Calculations on a neutral Ga vacancy in Ga2SeS (R3m) with r²SCAN+rVV10 yield a change of the net moment by a vacancy of 0.52 μB.
Calculations on a neutral mercury vacancy in BeHg₂Te₃ (Cc, monoclinic) with r²SCAN+rVV10 yield a change of the net moment by a vacancy of 0.00 μB.
Calculations on a neutral copper vacancy in CuPd₂Zr (I4/mmm, tetragonal) with r2SCAN yield a change of the net moment by a vacancy of 0.00 μB.
With r2SCAN, we obtain for a neutral tin vacancy in fluorite-type Sn₂Pt a change of the net moment by a vacancy of 0.00 μB.
Calculations on a neutral Bi vacancy in Ca4Bi2O9 (P-3c1) with r2SCAN yield a change of the net moment by a vacancy of 1 μB.
With r2SCAN, we obtain for a neutral oxygen vacancy in Re₂CoBa₄O₁₂ (R3̄m, rhombohedral) a change of the net moment by a vacancy of -2 μB.
With r²SCAN+rVV10, we obtain for a neutral zinc vacancy in Zn₃TeSe₂ (Cc, monoclinic) a change of the net moment by a vacancy of 0.81 μB.
With r2SCAN, we obtain for a neutral Al vacancy in Al2GeSe (I-42d) a change of the net moment by a vacancy of 1 μB.
Calculations on a neutral tellurium vacancy in SnHgCuAgTe₄ (I4̄, tetragonal) with r2SCAN yield a change of the net moment by a vacancy of 0.00 μB.
With r²SCAN+U, we obtain for a neutral oxygen vacancy in Co₃Cu₉B₈O₂₄ (P1, triclinic) a change of the net moment by a vacancy of 2 μB.
With r2SCAN, we obtain for a neutral selenium vacancy in orthorhombic copper zinc silicon selenide a change of the net moment by a vacancy of 0.00 μB.
Calculations on a neutral nitrogen vacancy in Al₅O₃N₃ (Pmm2, orthorhombic) with r2SCAN yield a change of the net moment by a vacancy of 1 μB.
Calculations on a neutral Te vacancy in Pb4GeTe5 (R-3m) with r²SCAN+rVV10 yield a change of the net moment by a vacancy of 0.00 μB.
Calculations on a neutral sulfur vacancy in NbNaS₂ (P6₃/mmc, hexagonal) with r2SCAN yield a change of the net moment by a vacancy of 0.00 μB.
With r²SCAN+rVV10, we obtain for a neutral tellurium vacancy in LiGeSbTe₃ (P3m1, trigonal) a change of the net moment by a vacancy of 0.00 μB.
With r²SCAN+rVV10, we obtain for a neutral indium vacancy in sodium tetrachloroindate (Pbcn, orthorhombic) a change of the net moment by a vacancy of 1 μB.
Calculations on a neutral oxygen vacancy in Ta₃K₄O₁₀ (I4/mmm, tetragonal) with r2SCAN yield a change of the net moment by a vacancy of -2.16 μB.
With r2SCAN, we obtain for a neutral O vacancy in Ag2GeTeO6 (R3) a change of the net moment by a vacancy of 0.00 μB.
With r²SCAN+rVV10, we obtain for a neutral copper vacancy in CuNaTe₂ (P4/nmm, tetragonal) a change of the net moment by a vacancy of 0.00 μB.
With r2SCAN, we obtain for a neutral copper vacancy in In₂CdCu₂Se₅ (C222₁, orthorhombic) a change of the net moment by a vacancy of 0.00 μB.
Calculations on a neutral oxygen vacancy in thortveitite-type scandium pyrogermanate (C2/m, monoclinic) with r2SCAN yield a change of the net moment by a vacancy of 0.00 μB.
Calculations on a neutral oxygen vacancy in Sn₄Mg₄O₁₁ (P1, triclinic) with r2SCAN yield a change of the net moment by a vacancy of 0.00 μB.
With r2SCAN, we obtain for a neutral oxygen vacancy in CuSmO₂ (R3̄m, rhombohedral) (remark: 4f moments left out) a change of the net moment by a vacancy of 0.00 μB.
Calculations on a neutral oxygen vacancy in orthorhombic bismuth niobate with r2SCAN yield a change of the net moment by a vacancy of 0.00 μB.